{"formula": "Ge-I", "case": "substitutional W, lowest formation energy configuration for each q", "xc": "DD-r2SCAN", "remark": "the spin is unsure", "trace of the relaxation volume tensor for q = -1, EF at the VBM [Å³]": 4.5, "ΔV_rel (q = -1, EF = EC) [Å³]": -3.2, "min. slope of formation energy vs. (001) biaxial tensile strain across orientational variants of the defect, q = -1, EF = VBM [meV/%]": -37, "biaxial strain coefficient of the defect formation energy ((001) plane, tensile positive), highest value over all orientations, charge state -1, Fermi energy at the valence-band edge [meV/%]": -7, "rate of change of the formation energy with uniaxial-stress tensile strain along [110], q = -1, Fermi energy at the valence band edge, lowest value over orientations [meV/%]": -18, "max ∂E_form/∂ε for [110] uniaxial stress, tension positive, maximum taken over orientations, charge state q = -1, εF = VBM [meV/%]": -4}
{"formula": "diamond cubic Si", "case": "substitutional N, lowest formation energy configuration for each q", "xc": "DFT-r2SCAN", "relaxation volume in charge state 0 [Å³]": -18.7, "biaxial strain coefficient of the formation energy, (001) plane, tensile strain positive, charge state q = 0 [meV/%]": 143, "rate of change of the formation energy with uniaxial-stress tensile strain along [110], q = 0, lowest value over orientations [meV/%]": 8, "highest slope of formation energy vs. tensile strain among defect orientations, uniaxial stress along [110], charge 0 [meV/%]": 126}
{"formula": "zinc-blende BAs", "case": "Cl in an interstitial position, at the energy minimum of the migration path", "xc": "DFT-r2SCAN", "remark": "not checked against measurements", "trace of the relaxation volume tensor for q = +1, EF at the VBM [Å³]": 24.6, "ΔV_rel (q = +1, EF = EC) [Å³]": 23.5}
{"formula": "MgO", "sg": "Fm-3m", "case": "Os on Mg's site, in its lowest form at each charge", "xc": "DFT-r2SCAN", "remark": "not checked against measurements", "relaxation volume in charge state 0 [Å³]": 2.2, "biaxial strain coefficient of the formation energy, (001) plane, tensile strain positive, charge state q = 0 [meV/%]": -32, "slope of defect formation energy vs. axial tensile strain, uniaxial stress in the [110] direction, q = 0 [meV/%]": -15}
{"formula": "baddeleyite-type HfO2", "case": "Cu in an interstitial position complexed with a N-for-O substitution, lowest formation energy configuration for each q", "xc": "DFT-r2SCAN", "remark": "not checked against measurements", "trace of the relaxation volume tensor for q = +1, EF at the VBM [Å³]": 7.6, "ΔV_rel (q = +1, EF = EC) [Å³]": 8.5}
{"formula": "monoclinic Ga2O3", "case": "Pt in an interstitial position, at the energy minimum of the migration path", "xc": "DFT-r2SCAN", "remark": "not checked against measurements", "relaxation volume in charge state 0 [Å³]": 19.1}
{"formula": "CoSi", "sg": "P2_13", "case": "Ga-for-Co substitution", "xc": "DFT-r2SCAN", "defect relaxation volume (216-site supercell) [Å³]": 7.1, "nearest defect atom–Si distance [Å]": 2.46, "displacement of the Ga defect atom from its site center [Å]": 0.07, "Bader charge of the Ga defect atom [e]": 0.38}
{"formula": "Ta2C", "sg": "P-3m1", "case": "H in an interstitial position, alternative low-energy configuration, H coordinated to 6 Ta and 2 C, 2.17 Å from the closest Ta site of the defect-free lattice", "xc": "DFT-r2SCAN", "remark": "rough, from a coarse k-mesh", "V_rel [Å³]": 0.9}